Computed values

In experiments on GeO2 (amorphous), the optical gap is 5.63 eV. With DSH, we obtain for GeO2 in P21/c, monoclinic a calculated band gap of 8.19 eV. With SevenNet-l3i5 (machine-learned potential), we obtain for CsPdO6Cl in P312, trigonal a formation energy of -0.05 eV per atom. With hybrid DFT (HSE06), we obtain for SiBi4Se7 in P-3m1, trigonal (-3% biaxial strain in the (0001) plane) a calculated smallest direct gap of 0.869 eV. With r²SCAN+D3(BJ), we obtain for C11H15AgCl2N2O2 in P1, triclinic a density of 1.976 g/cm³, a mean distance to the nearest neighbour of 1.216 Å, a lattice constant a of 5.791 Å, a lattice constant b of 6.267 Å, a lattice constant c of 9.778 Å and a mean distance from the Ag site to its 4 nearest neighbours of 2.188 Å. Calculations on Ce2STeH2 in P-3m1, trigonal with DFT (LDA) yield a net magnetic moment of 0.31 μB per atom. With DFT (r2SCAN), we obtain for GeSb2Te4 in R-3m, rhombohedral a volume of 29.9 Å³ per atom. Calculations on Ir6ZnAl5 in Cmmm, orthorhombic with DFT-PBEsol yield a density of states within about 0.4 eV of the Fermi level of 0.136 states/eV per atom. Calculations on Ni2CdZn2Se5 in I-4m2, tetragonal with PET-OMat-S (machine-learned potential) yield a formation energy of -0.43 eV per atom. With r²SCAN+D3(BJ), we obtain for ordered Mg0.5Cd0.5GeO2 in Pmm2, orthorhombic an onset of strong absorption (10 per μm) of 1.708 eV, a reflectance at 589 nm of 28.55 %, a refractive index at 589 nm of 2.769, an extinction coefficient at 589 nm of 1.139, a refractive index at 193 nm of 1.830 and an extinction coefficient at 193 nm of 0.972. With mBEEF, we obtain for Y2Pt4ZnGa3 in P-4m2 a formation energy of -1.09 eV per atom. With DFT-PBEsol, we obtain for Fe3Al2B2 in Cmmm, orthorhombic a volume of 9.6 Å³ per atom. Calculations on CTe2 in Cmce, orthorhombic with rVV10 yield a lowest optical phonon at the zone centre (negative if imaginary) of 30.16 cm⁻¹.